| Formula | Symmetry | Case | Theory | Result |
|---|---|---|---|---|
| PtCu₂ intermetallic | P3̄m1, No. 164 | (112̄0) surface plane, 6.7 Å film | EAM (force field) | surface formation energy 2.3 J m-2 |
| K₂PbSiTe₄ | C2/m, No. 12 | - | LDA | density of electronic states g(E) within roughly 0.4 eV on either side of the Fermi level 0.519 states/eV per atom |